First-principles data

1. reaction Ru(acac)3* → Ru(CH3C(O)CHC(CH2)O)(acac)2* + H* on Ru(0001) precovered with 1.3 acac per nm², 1.59 nm² cell, acac: acetylacetonate: rev-vdW-DF2 (remark: this method missed its lab check on clean surfaces' barriers; any barrier to entering the layer is left out) energy of the activated complex relative to the reactant in the gas phase -2.25 eV